Simulation summary

- AgVNO5 (space group C2): r2SCAN+U+rVV10 magnetization M 0.00 μB/atom
- NbPdS3 (space group Pm): r2SCAN+rVV10 (remark: the magnetic order is undecided) magnetization M 0.02 μB/atom